- B-doped Si(001) with −2% applied strain in I ambient (Δμ_I = −0.32 eV): r²SCAN surface energy per unit area 0.711 J m⁻², chemical potential Δμ at clearing -1.05 eV, margin to a phase boundary 0.61 eV, ΔE_seg 0.200 eV
- ThNF (Pnma, no. 62), (101) face: r²SCAN γ_surf 0.9 J m⁻²